DFT results

The recoil ejection of HfF from the surface of a-HfO$_{2}$ with each replaced O exchanged for 2 F, 2.5 per nm², starting from the bare surface (kick along the outward normal to the group HfF as a whole, which has 2 Hf-O and 2 Hf-F bonds to the surface and whose Hf lies 1.83 Å below the highest atom, 1.19 nm² cell at 0 K) was studied in r2SCAN molecular dynamics (remark: not checked against measurements; a learned potential made the glass), where its outward kinetic energy left to the HfF3O once it has escaped (estimated after a recoil of 17.42 eV) equals 1.50 eV and its outward kinetic energy left to the HfF3O once it has escaped (estimated after a recoil of 27.61 eV) equals 10.75 eV.